Simulation summary

trigonal LiTlZrF6 (space group P312, trigonal), in the LiTlTiF6 lattice
functional: DFT-HSE06
remark: without LO-TO splitting
highest phonon wavenumber at q = 0 (without LO–TO splitting): 592 cm^-1

hexagonal Ba3InN3 (space group P63/m, hexagonal)
functional: DFT (LDA)
volume per atom: 23 Å3/atom